First-principles data

* amorphous InGaZnO4 of low density (5.53 g/cm³), Zn atom (bonded to 5 O at 1.94 to 2.49 Å), defect-free, quenched sample 6: DFT-r2SCAN (remark: such values missed their lab check; a learned potential made the glass) quadrupole coupling C_Q of ⁶⁷Zn -17.7 MHz, field-gradient asymmetry η 0.62